Q: What does r2SCAN+rVV10 give for the reaction Mo(CO)6 → MoC6O6(NH2)* (in which the surface's Si-N bond parts, with what it took from the surface in brackets) at a full inhibitor layer of hexafluoroacetylacetone (enol) (bound by Hhfac + NH2* → C5HO2F6* + NH3; 1.7 per nm²) on a-Si3N4 with 4.3 NH2/nm² and 4.3 NH/nm² (simulation cell cross-section 1.16 nm²) (remark: one patch of a glass that a learned potential made; the slab has a lower form)?
A: The transition-state O–Si distance (reacting atoms) is 2.17 Å, the transition-state C–N distance (reacting atoms) is 1.49 Å and the transition-state Si–N distance (reacting atoms) is 1.98 Å.